DFT results

Ca2CuZn4Ge3 [P-4m2], neutral Cu interstitial, 30-atom cell, from the pure elements / DFT-r2SCAN / ΔEf 1.09 eV
Co4Ni [C2/m], (1 0 0) slab, slab thickness = 10.6 Å / MS-PBEl / E_vac − EF 4.45 eV
LaFeSi2 [Cmcm], (001) surface, 8.0 Å film / DFT-r2SCAN (remark: doubtful: it includes the strain energy of another functional's geometry) / surface formation energy 1.31 J/m2
Pt8TeSe7 [R3m] / vdW-DF-cx (remark: doubtful: it includes the strain energy of another functional's geometry) / ΔH_mix relative to PtTe (R-3m) and PtSe (R-3m) -0.065 meV per atom
V11Cr [Cmmm], (0 1 0) slab, slab thickness = 12.5 Å / SevenNet-l3i5 (machine-learned potential) / surface formation energy 2.51 J/m2
Mg4ZnIn5 [P4/mmm], (101) surface, 9.4 Å film / DFT-r2SCAN / surface formation energy 0.60 J/m2
Ni3Si4 [C2/m], (0 1 0) slab, slab thickness = 3.6 Å / AM05 (remark: doubtful: it includes the strain energy of another functional's geometry) / surface formation energy 1.83 J/m2
ordered ZrS0.5Se0.5Te [Pm], 2D slab, layer count 2 / r2SCAN+rVV10+SOC / mean density of states in a window of roughly ±0.2 eV centred on EF 0.144 states/eV per atom